Simulation summary

formula; symmetry; method; result
monoclinic Ba2TiS4; P2_1/c, #14; r²SCAN+rVV10; "average Bader volume of Ba 27.0 Å^3; average Bader volume of Ti 10.0 Å^3; average Bader volume of S 32.2 Å^3"
orthorhombic RbNpCl2F6; Immm, #71; r²SCAN+rVV10; "average Bader volume of Rb 25.8 Å^3; average Bader volume of Np 15.2 Å^3; average Bader volume of Cl 27.5 Å^3; average Bader volume of F 17.6 Å^3"
tetragonal Pt2CrAl; P4/mmm, #123; r²SCAN; "average Bader volume of Pt 21.2 Å^3; average Bader volume of Cr 10.1 Å^3; average Bader volume of Al 5.9 Å^3"
orthorhombic RbAlCrF6; Imma, #74; r²SCAN+U; "average Bader volume of Rb 27.7 Å^3; average Bader volume of Al 3.0 Å^3; average Bader volume of Cr 10.4 Å^3; average Bader volume of F 14.4 Å^3"
LaZnBiO; P4/nmm; r²SCAN; "average Bader volume of La 21.0 Å^3; average Bader volume of Zn 17.0 Å^3; average Bader volume of Bi 37.3 Å^3; average Bader volume of O 14.2 Å^3"
rhombohedral RuRhPd2; R3m, #160; r²SCAN; "average Bader volume of Ru 13.7 Å^3; average Bader volume of Rh 14.0 Å^3; average Bader volume of Pd 14.7 Å^3"
monoclinic Na3CrPu2Se6; C2/m, #12; r²SCAN; "average Bader volume of Na 9.8 Å^3; average Bader volume of Cr 11.7 Å^3; average Bader volume of Pu 21.4 Å^3; average Bader volume of Se 36.0 Å^3"
orthorhombic Y11Ag4In9; Cmmm, #65; r²SCAN; "average Bader volume of Y 17.9 Å^3; average Bader volume of Ag 27.4 Å^3; average Bader volume of In 33.4 Å^3"